Q: What does r2SCAN+rVV10 give for La8P3Te3S (R-3m)?
A: The ΔE_f is -1.80 eV per atom.

Task: estimate the r2SCAN+rVV10 result for Sr3Ca3SnS8 (R-3m).
Answer: ΔE_f -2.07 eV per atom

Q: What does r2SCAN give for VWFe (P4/nmm)?
A: The ΔE_f is -0.06 eV per atom.

Q: What does r2SCAN+U+rVV10 give for Pb2WF8 (P-1)?
A: The ΔE_f is -2.66 eV per atom.

Q: What does r2SCAN+rVV10 give for FrPbSb (C2/m)?
A: The ΔE_f is -0.43 eV per atom.

Task: estimate the r2SCAN result for Y6As2PS3 (C2/m).
Answer: ΔE_f -2.10 eV per atom

Task: estimate the r2SCAN result for Pd3S4 (Fd-3m).
Answer: ΔE_f -0.33 eV per atom

Q: What does r2SCAN+rVV10 give for Tl3La2YSe6 (C2/m)?
A: The ΔE_f is -1.63 eV per atom.

Q: What does r2SCAN give for Pd8Bi2Sb (Immm)?
A: The ΔE_f is -0.28 eV per atom.

Q: What does r2SCAN+rVV10 give for Cs2GeH4 (P21/m)?
A: The ΔE_f is -0.17 eV per atom.

Q: What does r2SCAN give for Np3AmO8 (R-3m)?
A: The ΔE_f is -3.56 eV per atom.

Q: What does r2SCAN give for CaAg4F7 (P-1)?
A: The ΔE_f is -1.89 eV per atom.

Task: estimate the r2SCAN result for YMnAl2 (Cmcm).
Answer: ΔE_f -0.41 eV per atom

Q: What does r2SCAN give for YbTa2B6 (P6/mmm)?
A: The ΔE_f is -0.76 eV per atom.

Task: estimate the r2SCAN result for Hf2RuGa3 (P63/mmc).
Answer: ΔE_f -0.58 eV per atom

Q: What does r2SCAN give for FePd6Pt (P4/mmm)?
A: The ΔE_f is -0.10 eV per atom.

Task: estimate the r2SCAN result for Ca2Au3In (Fmmm).
Answer: ΔE_f -0.71 eV per atom

Q: What does r2SCAN give for Am5CmN6 (C2/m)?
A: The ΔE_f is -1.34 eV per atom.

Task: estimate the r2SCAN result for NaSr2NpO6 (P21/c).
Answer: ΔE_f -2.91 eV per atom

Task: estimate the r2SCAN result for LaNiIrSnP (P4/nmm).
Answer: ΔE_f -0.84 eV per atom

Q: What does r2SCAN give for Ba6Mg15In8 (Fm-3m)?
A: The ΔE_f is -0.24 eV per atom.

Q: What does r2SCAN give for SrLaPdAu (Amm2)?
A: The ΔE_f is -0.79 eV per atom.

Q: What does r2SCAN give for Ni2Pd4Pt3 (C2/m)?
A: The ΔE_f is -0.05 eV per atom.

Task: estimate the r2SCAN result for SrIn3Sn (Cmcm).
Answer: ΔE_f -0.35 eV per atom

Q: What does r2SCAN give for RbV3O8 (P21/m)?
A: The ΔE_f is -2.53 eV per atom.

Q: What does r2SCAN give for HfZrSi2 (Pmn21)?
A: The ΔE_f is -0.92 eV per atom.

Q: What does r2SCAN give for K2Sb2(SO4)F6 (P21/c)?
A: The ΔE_f is -2.31 eV per atom.

Q: What does r2SCAN+rVV10 give for C7H14ClNO2 (P21/m)?
A: The ΔE_f is -0.41 eV per atom.

Task: estimate the r2SCAN result for Y2RhGa2 (C2/m).
Answer: ΔE_f -0.85 eV per atom

Q: What does r2SCAN give for Sr2RhZn3Ga4 (P-4m2)?
A: The ΔE_f is -0.45 eV per atom.

Task: estimate the r2SCAN+rVV10 result for CsTlPb2Br6 (R3).
Answer: ΔE_f -1.22 eV per atom

Task: estimate the r2SCAN result for Ca2Au9Zn2Sn (C222).
Answer: ΔE_f -0.43 eV per atom